Computed values

The (010) surface of TiSnSb [Fddd] (12.1 Å film) was studied in LDA (remark: doubtful: it includes the strain energy of another functional's geometry), where its specific surface energy equals 1.24 J m-2.

A (11-20) slab of CoCu₂Pt₂ [R3m, No. 160] (slab thickness = 6.7 Å) was studied in HSE06, where its work function Φ equals 4.52 eV.

Within r2SCAN, N substituting for O in La2O [P4/mmm] (1 in 8) is found to have a unit-cell edge length a of 3.714 Å, a unit-cell parameter c of 5.059 Å, a doped-site bond distance d_avg, averaged over the 6 nearest neighbours of 2.571 Å and a lattice volume change on a per-atom basis of 0.777 %.

A Br dopant on a B site (BrB) (3-fold site) in B₄Ti₃ [Immm, No. 71] (doped with 12.5% bromine) was studied in r2SCAN, where its electronic density of states near the Fermi level (within about 0.4 eV) equals 0.296 states/eV per atom.

Within PBEsol, a Pt dopant on a Co site (PtCo) (4-fold site) in Co₁₂Hf₂Si₇ [P-6, No. 174] (1 out of 24) is found to have a substitutional energy of -0.08 eV.

As measured, TiSi (Pnma) has a band gap of 0 eV (metallic, no gap). Within r2SCAN+rVV10, titanium monosilicide (TiSi) [Cmmm, No. 65] is found to have a theoretical band gap of 0.00 eV.

The (100) surface of MgYSc [P4/nmm] (5.0 Å film) was studied in PBEsol, where its work function Φ equals 3.17 eV.

A P dopant on an O site (PO) (3-fold site) in H₃O₂Rb [Cc, No. 9] (1 out of 12) was studied in PBEsol, where its total spin magnetic moment of the cell equals 1 μB and its largest single-site spin moment (m_max) equals 0.295 μB.